DFT results

* unpassivated silicon (100) in the p(2×2) tilted-dimer structure, surface Si atom (bonded to 3 Si, and to Si of the adsorbate; 0.3 Å below the adsorbate-free surface's top heavy atom; one of 2 alike) beside intact adsorbed SiF2, coverage 0.85 per nm²: r2SCAN on r2SCAN+rVV10 geometries ground-state Bader charge of Si 0.03 e, atoms-in-molecules (AIM) charge on Si with the core vacancy present and its charge counted -1.24 e, max–min spread in initial-state Si 2p3/2 chemical shifts among like atoms 0.24 eV
* amorphous SiO2 with a surface Si-CH3 density of 4.1 nm⁻², surface Si atom (bonded to 2 O and C, and to O of the adsorbate; 1.5 Å below the adsorbate-free surface's top heavy atom) beside adsorbed atomic O, coverage 0.69 per nm²: r2SCAN on r2SCAN+rVV10 geometries (remark: one small patch, and a learned potential made the glass; at best metastable, as a reacted form is lower; a bond of the surface opens) ground-state Bader charge of Si 3.10 e, atoms-in-molecules (AIM) charge on Si with the core vacancy present and its charge counted 2.96 e
* 4H-carborundum, vacancy-H pair (Vac_Si–H_i), 4H polytype, charge -3, on the Si site with 4 C at 1.88 to 1.89 Å: r2SCAN Si Bader charge averaged over 3 atoms located 3.4 Å from the center of the defect 2.74 e
* clean NiSi(010) surface (indexed in Pnma with b as the shortest axis), surface Si atom (bonded to 4 Ni and Si, and to C of the adsorbate; 0.1 Å above the adsorbate-free surface's top heavy atom) beside intact adsorbed hexafluoroacetylacetone (enol), coverage 0.89 per nm²: r2SCAN on r2SCAN+rVV10 geometries (remark: the thin slab distorts; the surface is metastable, as it has a lower form) ground-state Bader charge of Si 0.70 e, atoms-in-molecules (AIM) charge on Si with the core vacancy present and its charge counted -0.18 e